First-principles data

According to SCAN, CdB2O3F2 (space group #157) has a calculated smallest valence-to-conduction band gap at the same k-point of 3.672 eV.
According to r2SCAN meta-GGA, Ir5Pd (space group Cmmm) has a calculated band gap of 0.0 eV.